formula & symmetry & theory & result & observed \\
\hline
Bi$_2$KCl$_7$ & #1 & r2SCAN+rVV10 & D$_{calc}$ 3.83 g/cc; decomposition energy ΔE$_d$ (compound minus competing phases) 51 meV/atom; cohesive energy 2.94 eV per atom & - \\
NaFeTi3O8 & Cm & r2SCAN+U & D$_{calc}$ 4.00 g/cc; decomposition energy ΔE$_d$ (compound minus competing phases) 1 meV/atom & NaFeTi3O8 (freudenbergite, C2/m): density = 3.97 g/cm³ (calculated from X-ray cell) \\
MgK$_2$Si & #63 & r2SCAN & D$_{calc}$ 1.57 g/cc; cohesive energy 2.04 eV per atom & - \\
V$_3$NaSe$_4$ & #12 & r2SCAN & D$_{calc}$ 5.29 g/cc; decomposition energy ΔE$_d$ (compound minus competing phases) 38 meV/atom; cohesive energy 4.22 eV per atom; electronic DOS g(E$_F$) 0.19 per eV per atom & - \\
Bi$_2$Sn & #166 & r2SCAN & D$_{calc}$ 8.01 g/cc; decomposition energy ΔE$_d$ (compound minus competing phases) 36 meV/atom; cohesive energy 2.57 eV per atom; electronic DOS g(E$_F$) 0.12 per eV per atom & - \\
TaTlS$_3$ & #36 & r2SCAN & D$_{calc}$ 5.79 g/cc; decomposition energy ΔE$_d$ (compound minus competing phases) 40 meV/atom; cohesive energy 4.68 eV per atom & - \\
RhSm & #221 & PBE & D$_{calc}$ 9.80 g/cc; decomposition energy ΔE$_d$ (compound minus competing phases) 11 meV/atom; electronic DOS g(E$_F$) 0.63 per eV per atom & - \\
inverse Heusler Mn2CoGe & F-43m & PBE & D$_{calc}$ 8.51 g/cc; decomposition energy ΔE$_d$ (compound minus competing phases) 47 meV/atom; cohesive energy 4.27 eV per atom; electronic DOS g(E$_F$) 1.00 per eV per atom & - \\
zircon-type ZrSiO$_4$ & - & r2SCAN+D4 & D$_{calc}$ 4.66 g/cc; decomposition energy ΔE$_d$ (compound minus competing phases) -47 meV/atom & density = 4.669 g/cm³ (zircon, 298 K, X-ray diffraction) \\
zinc-blende MgSe & F-43m & r2SCAN+rVV10 & D$_{calc}$ 3.29 g/cc; decomposition energy ΔE$_d$ (compound minus competing phases) 24 meV/atom; cohesive energy 3.71 eV per atom & MgSe (phase not stated): cohesive energy = 662 kJ/mol (heats of formation); MgSe (rock salt, Fm-3m): density = 4.21 g/cm³ \\
AlLuCaO$_4$ & #39 & r2SCAN & D$_{calc}$ 6.57 g/cc; decomposition energy ΔE$_d$ (compound minus competing phases) 36 meV/atom; cohesive energy 6.52 eV per atom & - \\
TmPtGa & P-62m & PBE & D$_{calc}$ 12.43 g/cc; decomposition energy ΔE$_d$ (compound minus competing phases) 10 meV/atom; electronic DOS g(E$_F$) 0.68 per eV per atom & - \\